DFT results

C6H6-covered Si-terminated Mo5Si3(110), in-plane cell area 1.68 nm²
functional: rev-vdW-DF2
remark: not checked against measurements
E_ads per adsorbate at 4.2 nm⁻² (average, negative = bound): -0.53 eV